Computed values

wurtzite gallium nitride [P63mc] ((0001) plane strained biaxially by +3%) was studied in GFN1-xTB (tight binding), where its energy relative to the unstrained cell equals 14.70 meV/atom and its mean in-plane stress, positive in tension equals 5.718 GPa.

Within MEAM (force field), MoPt2-type VNi2 ((010) plane strained biaxially by +0.75%) (remark: doubtful: it relaxed to a cell whose proportions differ from the given one's by over 8%) is found to have an energy relative to the unstrained cell of 2.125 meV/atom and a mean in-plane stress, positive in tension of 3.659 GPa.

Within r2SCAN+D3(BJ)-ATM, zinc blende boron phosphide ((001) plane strained biaxially by +1.5%) is found to have an energy relative to the unstrained cell of 6.483 meV/atom and a mean in-plane stress, positive in tension of 5.841 GPa.

rhombohedral InGaO3 [R3c] ((11-20) in-plane biaxial strain of +1.6%, no out-of-plane cell relaxation) was studied in PET-MAD-S 1.6 (machine-learned potential), where its energy relative to the unstrained cell equals 6.904 meV/atom and its mean in-plane stress, positive in tension equals 5.981 GPa.

monoclinic ordered PbS0.5Se0.5 [C2/m] ((001) in-plane biaxial strain of +3%, no out-of-plane cell relaxation) was studied in PET-MAD-S 1.6 (machine-learned potential), where its energy relative to the unstrained cell equals 18.41 meV/atom and its mean in-plane stress, positive in tension equals 3.238 GPa.

Within r2SCAN meta-GGA, GaAlNP [Cm] (+0.8% biaxial strain in the (001) plane) is found to have an energy relative to the unstrained cell of 1.281 meV/atom and a mean in-plane stress, positive in tension of 1.744 GPa.

Within PET-OMAD-S (machine-learned potential), monoclinic ordered Zr0.25Ti0.75O2 [P2/m] ((100) plane strained biaxially by -1.5%) is found to have an energy relative to the unstrained cell of 4.677 meV/atom and a mean in-plane stress, positive in tension of -4.636 GPa.

orthorhombic TiO2 (titanium dioxide) [Pnma] (sheared by +0.75% between the [100] and [001] axes) was studied in DFT (PBE), where its energy relative to the unstrained cell equals 0.047 meV/atom and its shear stress equals 0.178 GPa.

Within PET-OMat-S+D3(BJ) (machine-learned potential), monoclinic LaLuO3 (lanthanum lutetium oxide) [P21/m] ((100) plane strained biaxially by +1.2%) is found to have an energy relative to the unstrained cell of 2.903 meV/atom and a mean in-plane stress, positive in tension of 2.683 GPa.

3R-MoSSe (uniaxially strained by +1% along [11-20]) was studied in GFN1-xTB (tight binding), where its energy relative to the unstrained cell equals 0.750 meV/atom and its uniaxial stress, positive in tension equals 1.256 GPa.

GeSn5N8 [Pm] (+3% biaxial strain in the (001) plane) was studied in r2SCAN+rVV10 (remark: doubtful: it includes the strain energy of another functional's geometry), where its energy relative to the unstrained cell equals 24.77 meV/atom.

Within MEAM (force field), osbornite (titanium nitride) ((110) in-plane biaxial strain of +2%, no out-of-plane cell relaxation) is found to have an energy relative to the unstrained cell of 15.11 meV/atom and a mean in-plane stress, positive in tension of 12.11 GPa.

Within SevenNet-l3i5+D3(BJ) (machine-learned potential), trigonal Al3NP2 [P3m1] ((0001) plane strained biaxially by +1.5%) is found to have an energy relative to the unstrained cell of 3.745 meV/atom and a mean in-plane stress, positive in tension of 2.457 GPa.

rhombohedral Fe2Co [R32] ((0001) in-plane biaxial strain of -2.25%, no out-of-plane cell relaxation) was studied in PET-MAD-S 1.6 (machine-learned potential), where its energy relative to the unstrained cell equals 22.17 meV/atom and its mean in-plane stress, positive in tension equals -16.90 GPa.

Within DFT (PBE), tetragonal SiS2 [I-42d] (-1.5% uniaxial strain along [100]) is found to have an energy relative to the unstrained cell of 0.509 meV/atom and a uniaxial stress, positive in tension of -0.474 GPa.

rhombohedral YGa3O6 [R3] ((0001) plane strained biaxially by -3%) was studied in DFT (PBE) (remark: doubtful), where its energy relative to the unstrained cell equals 24.35 meV/atom and its hole mass (harmonic mean over directions) equals 4.481 m_e.

Ba3Sn2TiO9 [P4/mmm] (-0.8% biaxial strain in the (100) plane) was studied in r2SCAN meta-GGA, where its energy relative to the unstrained cell equals 2.111 meV/atom and its mean in-plane stress, positive in tension equals -2.788 GPa.

cubic perovskite cesium cadmium fluoride [Pm-3m] (uniaxially strained by +2% along [110]) was studied in DFT (PBEsol), where its energy relative to the unstrained cell equals 1.172 meV/atom and its uniaxial stress, positive in tension equals 1.234 GPa.

Within PET-MAD-S 1.6 (machine-learned potential), Ge2BiSbTe5 [Cm] (-2.25% biaxial strain in the (001) plane) is found to have an energy relative to the unstrained cell of 9.642 meV/atom and a mean in-plane stress, positive in tension of -1.882 GPa.

A freestanding sheet of W2MoTe2SSe3 (both in-plane lattice constants changed by -1.5%) was studied in CHGNet 0.3.0+D3(BJ) (machine-learned potential), where its energy relative to the unstrained cell equals 4.079 meV/atom and its mean in-plane stress, positive in tension equals -1.377 N/m.

Within EAM (force field), tetragonal TiTaCo6 [P4/mmm] (uniaxially strained by +2% along [100], zero transverse strain) is found to have an energy relative to the unstrained cell of 3.557 meV/atom and a uniaxial stress, positive in tension of 4.462 GPa.

monoclinic HfWO4 [Pc] (sheared by +4.5% between the [001] and [010] axes) was studied in PET-OMAD-S (machine-learned potential), where its energy relative to the unstrained cell equals 5.331 meV/atom and its shear stress equals 4.256 GPa.

orthorhombic MoSi2C3 [Imm2] (uniaxially strained by -2.25% along [100]) was studied in MACE-MPA-0 (machine-learned potential), where its energy relative to the unstrained cell equals 5.111 meV/atom and its uniaxial stress, positive in tension equals -6.377 GPa.

Within DFT (PBE), monoclinic Li2GaAlO4 [C2/m] ((001) in-plane biaxial strain of +2%, no out-of-plane cell relaxation) is found to have an energy relative to the unstrained cell of 5.901 meV/atom and a mean in-plane stress, positive in tension of 5.578 GPa.